| formula | system | functional | remark | result |
|---|---|---|---|---|
| a Ga vacancy with added H near the interface of amorphous Al2O3 on amorphous InGaZnO4 | 2.2 Å into the amorphous InGaZnO4 from interface 1 | HSE06 hybrid DFT | one site in one model; an unsure charge correction; the passivant doesn't stay bonded at the defect; includes a wider rearrangement of the stack; its depth differs with its charge; not checked against measurements | energy released on binding a free H atom, with the defect in charge state -1 both before and after 3.84 eV; energy released on binding a free H atom, with the defect in charge state -2 both before and after 4.75 eV; hydrogen binding energy (positive when bound, relative to the free atom) for EF at the bottom of the conduction band of amorphous InGaZnO4 3.66 eV |
| near-interfacial O-DB (backed by 2 Al, H added) in the amorphous Al2O3/1L-MoS2 stack | 1.2 Å into the amorphous Al2O3 from interface 1 | HISS | one site in one model; the defect moves or rebonds away from this site; includes a wider rearrangement of the stack; its depth differs with its charge; a lower structure may be missing; not checked against measurements | binding energy (positive if bound) relative to a free H atom (Fermi level at the VBM of monolayer MoS2) 4.31 eV |
| N_O with added H near the a-HfO2/a-InGa3Zn2O8 interface | 6.4 Å into the amorphous InGa3Zn2O8 from interface 1 | HSE06 hybrid DFT | one site in one model; the passivant doesn't stay bonded at the defect; not checked against measurements | energy released on binding a free H atom, with the defect in charge state 0 both before and after 4.79 eV; binding energy of H relative to a free H atom (positive if bound), Fermi level at midgap of amorphous InGa3Zn2O8 4.60 eV; hydrogen binding energy (positive when bound, relative to the free atom) for EF at the bottom of the conduction band of amorphous InGa3Zn2O8 3.69 eV |
| Ti on In's site with added H near the interface of amorphous Al2O3 on bixbyite In2O3(001) | 3.7 Å into the bixbyite In2O3 from interface 1 | HSE06 hybrid DFT | one site in one model; not checked against measurements | energy released on binding a free H atom, with the defect in charge state +1 both before and after 1.67 eV; H binding energy Eb (vs. free atom, EF at the bixbyite In2O3 VBM, positive = bound) 4.65 eV; Eb vs. free H atom (EF = Ev + Eg/2 in bixbyite In2O3, > 0 if bound) 3.35 eV; H binding energy Eb (free-atom reference, positive if bound, EF at the bixbyite In2O3 CBM) 2.05 eV |
| Si dangling bond (backed by three O) with added H near the interface of nitrided SiO2 on Si(110) | 6.1 Å into the amorphous SiO2 from interface 1 | HISS | one site in one model; a lower structure may be missing; the same calculation in HSE06 missed its lab check | energy released on binding a free H atom, with the defect in charge state 0 both before and after 4.29 eV; E_bind (isolated H atom reference, EF = E_VBM(Si), > 0 if bound) 3.70 eV; Eb vs. free H atom (EF at Si midgap, positive if bound) 4.29 eV; dissociation energy to release a free H atom with the Fermi level at the CBM of Si (positive if bound) 4.29 eV |
| Ga vacancy plus added H near the amorphous SiO2/amorphous InGaZnO4 interface | 2.6 Å into the amorphous InGaZnO4 from interface 1 | HISS | one site in one model; the defect moves or rebonds away from this site; includes a wider rearrangement of the stack; not checked against measurements | energy released on binding a free H atom, with the defect in charge state +2 both before and after 5.46 eV |
| an O vacancy with added H near the interface of amorphous Al2O3 on amorphous SiO2 | 1.2 Å into the amorphous Al2O3 from interface 1 | HISS | one site in one model; not checked against measurements | energy released on binding a free H atom, with the defect in charge state +1 both before and after 3.84 eV; energy released on binding a free H atom, with the defect in charge state 0 both before and after 2.10 eV; hydrogen binding energy (positive when bound, relative to the free atom) for EF at the bottom of the conduction band of amorphous Al2O3 4.32 eV |
| W_In with added H near the a-HfO2/a-In3GaZn2O8 interface | 3.0 Å into the amorphous In3GaZn2O8 from interface 1 | HISS | one site in one model; the passivant doesn't stay bonded at the defect; not checked against measurements | energy released on binding a free H atom, with the defect in charge state +3 both before and after 2.79 eV; binding energy Eb referenced to an isolated H atom, positive for a bound state, for the Fermi level at the valence band maximum of amorphous In3GaZn2O8 5.41 eV; binding energy of H relative to a free H atom (positive if bound), Fermi level at midgap of amorphous In3GaZn2O8 3.81 eV |
| Si4O5N2 on Si(001) | Si dangling bond (backed by three Si, a centre of the Pb family) with added H near the interface, 0.9 Å into the Si from interface 1 | r2SCAN meta-GGA | one site in one model; a lower structure may be missing; the same calculation in HSE06 missed its lab check | energy released on binding a free H atom, with the defect in charge state 0 both before and after 3.20 eV; E_bind (isolated H atom reference, EF = E_VBM(Si), > 0 if bound) 3.20 eV; Eb vs. free H atom (EF at Si midgap, positive if bound) 3.20 eV; dissociation energy to release a free H atom with the Fermi level at the CBM of Si (positive if bound) 3.20 eV |
| Mg on In's site with added H near the interface of amorphous HfO2 on amorphous In2O3 | 3.0 Å into the amorphous In2O3 from interface 1 | HSE06 hybrid DFT | one site in one model; includes a wider rearrangement of the stack; not checked against measurements | energy released on binding a free H atom, with the defect in charge state +1 both before and after 4.28 eV |
| Al_Zn with added H near the a-HfO2/a-InGaZn4O7 interface | 0.1 Å into the amorphous InGaZn4O7 from interface 1 | r2SCAN meta-GGA | one site in one model; not checked against measurements | binding energy Eb referenced to an isolated H atom, positive for a bound state, for the Fermi level at the valence band maximum of amorphous InGaZn4O7 4.44 eV; binding energy of H relative to a free H atom (positive if bound), Fermi level at midgap of amorphous InGaZn4O7 3.78 eV; hydrogen binding energy (positive when bound, relative to the free atom) for EF at the bottom of the conduction band of amorphous InGaZn4O7 3.12 eV |
| oxygen vacancy with incorporated hydrogen near the interface between amorphous Al2O3 and the amorphous InGa3Zn2O8 beneath it | 2.0 Å into the amorphous Al2O3 from interface 1 | HSE06 hybrid DFT | one site in one model; includes a wider rearrangement of the stack; not checked against measurements | energy released on binding a free H atom, with the defect in charge state +1 both before and after 3.70 eV |
| Al_Zn with added H near the a-Al2O3/a-InGaZn4O7 interface | 6.7 Å into the amorphous InGaZn4O7 from interface 1 | HISS | one site in one model; not checked against measurements | binding energy Eb referenced to an isolated H atom, positive for a bound state, for the Fermi level at the valence band maximum of amorphous InGaZn4O7 5.62 eV; binding energy of H relative to a free H atom (positive if bound), Fermi level at midgap of amorphous InGaZn4O7 3.93 eV; hydrogen binding energy (positive when bound, relative to the free atom) for EF at the bottom of the conduction band of amorphous InGaZn4O7 2.23 eV |
| P on Si's site with added H near the interface of HfO2/SiO2 on Si0.75Ge0.25(001) strained to Si | 3.1 Å into the Si0.75Ge0.25 from interface 1, the upper (001) face of Si0.75Ge0.25 against SiO2 | HSE06 hybrid DFT | one site in one model; its depth differs with its charge; not checked against measurements | energy released on binding a free H atom, with the defect in charge state +1 both before and after 0.74 eV |
| near-interfacial C DB (three back bonds to Si) with added H in a stack of SiO2 on (11-20)-face 4H-SiC | 0.9 Å into the 4H-SiC from interface 2 | r2SCAN meta-GGA | one site in one model; a lower structure may be missing; the same calculation in HSE06 missed its lab check | energy released on binding a free H atom, with the defect in charge state 0 both before and after 4.26 eV; BE vs. free H atom (EF at 4H-SiC VB edge, positive = bound) 4.26 eV; E_bind(H) (isolated-atom reference, exothermic positive, EF at midgap of 4H-SiC) 4.26 eV; Eb vs. free H atom (EF = Ec of 4H-SiC, > 0 if bound) 3.22 eV |
| oxygen vacancy with incorporated hydrogen near the interface between amorphous HfO2 and the amorphous InGaZnO4 beneath it | 1.1 Å into the amorphous HfO2 from interface 1 | HISS | one site in one model; a nearby site is lower; a lower state of another sort isn't counted; a lower structure may be missing; the passivant doesn't stay bonded at the defect; its depth differs with its charge; not checked against measurements | energy released on binding a free H atom, with the defect in charge state +2 both before and after 2.63 eV |